Calculated properties

Si3H8* + Cl* → SiH3SiH2SiH2* + HCl* at the Si-terminated (10-12) facet of NbSi2 with 9.1 Cl per nm² already preadsorbed, lateral cell area: 1.53 nm² | harmonic transition-state theory on rev-vdW-DF2 (remark: this method missed its lab check on clean surfaces' barriers; the surface itself rearranges; the layer rearranges into a lower form than its reference; the layer rearranges into a higher form than its reference, and a lower one may exist; the layer has a lower arrangement that the search missed; the barrier may be too high, as the path starts above the reactants' lowest state; the search may have missed a lower arrangement of the layer; may include a further rebuilding of the surface) | log10 of the reverse reaction rate per site in s⁻¹ at unit coverages and 300 °C: -6.0
Si2 W1 (I4/mmm), self-supporting film (orientation (110), thickness 1.14 nm), 5-atomic-layer slab, ordered O adsorption on the top side at a coverage of 5.6 × 10¹⁴ atoms/cm² | RPBE on rescaled r2SCAN geometries | DOS(E_F) normalised by the number of atoms in the conductor: 0.533 states/(eV atom)
β-Si3N4 (0001) with surface densities of 6.0 nm⁻² for NH2 and 6.0 nm⁻² for NH, O atom (in C6H14O3V; bonded to V) of the adsorbed product of the step N-H* + VO(OiPr)3 → N-VO(OiPr)2* + iPrOH, adsorption density 0.67 nm⁻² | r2SCAN+rVV10 (remark: the product may have lower forms) | d_O-V: 1.58 Å | vertical distance above the highest heavy atom of the adsorbate-free surface: 2.6 Å
amorphous form of InGaZnO4, O atom (bonded to 1 In, 1 Ga and 2 Zn; 3.96 Å from the defect) at an O vacancy with one H 2.3 Å away (charge -1; as H on metal; the missing O was bonded to 3 In and 1 Ga; the metals nearest to the vacant site are In at 1.9 Å, In at 1.9 Å, Ga at 2.1 Å, In at 2.6 Å and Ga at 3.6 Å) | LAK on r2SCAN geometries (remark: such values missed their lab check; a learned potential made the glass; it may ionize in a larger cell; metals trap two of the electrons, and in HSE06 such forms are almost never as stable as charge +1; the sign means little, as η is near 1) | oxygen-17 quadrupolar coupling C_Q: -2.48 MHz